DFT results

| Crystal | Space group | System | Functional | Remark | Work function [eV] |
|---|---|---|---|---|---|
| TiVAl2 intermetallic | No. 139 | (100) face, 5.8-Å-thick slab | r2SCAN+D3(BJ)-ATM | doubtful: the cells may be in different spin or electronic states, so their differences needn't come from the stated change | 4.21 |
| SrCa4Mg | - | (110) film, about 8 Å thick (on the ordered crystal's own axes) | r²SCAN | - | 2.85 |
| Ta2WMo6 intermetallic | - | thin (100)-oriented layer, ~12 Å thick, indexed on the ordered crystal's axes, outermost Mo replaced by Ti | HSE | - | 3.66 |
| Zr4CN3 | No. 164 | (10-10) face, 13.8-Å-thick slab | r2SCAN+D3(BJ)-ATM | - | 3.26 |
| Ta4NbW intermetallic | No. 123 | (110) face, 9.2-Å-thick slab | GGA-PBEsol | - | 4.78 |
| IrPd5 | P-6m2 | (11-20) surface, 4.1 Å film | r²SCAN | - | 4.69 |
| hafnium tantalum nickel silicide (HfTaNiSi2) | No. 12 | (010) face, 5.7-Å-thick slab | GGA-PBEsol | - | 4.51 |
| RuIr2Co2 intermetallic | No. 164 | (10-10) face, 6.9-Å-thick slab | DFT-LDA | - | 4.78 |
| NbSn2 intermetallic | No. 140 | (101) face, 8.6-Å-thick slab | r²SCAN | - | 4.36 |
| MgNiIn intermetallic | No. 62 | (010) face, 10.7-Å-thick slab | rMS-RPBEl | - | 3.84 |
| MoPt2 intermetallic | No. 71 | (100) face, 5.5-Å-thick slab | vdW-DF3-opt1 | - | 5.29 |
| Fe3C-type Pt3Si | - | (001) face, 11.0-Å-thick slab | GGA-PBEsol | - | 5.06 |